Simulation summary

| Compound | Space group | Method | Surface energy [J/m²] |
|---|---|---|---|
| trigonal Sc2Ta2W3Re2(0001) | P-3m1 | r2SCAN+rVV10 | 2.18 |
| hexagonal AuReN2(0001) | P-6m2 | r2SCAN | 1.61 |
| orthorhombic Mn3Fe(102) | Pmmm | r2SCAN | 1.87 |
| trigonal KSc2AsS2(01-13) | P-3m1 | r2SCAN+rVV10 | 0.71 |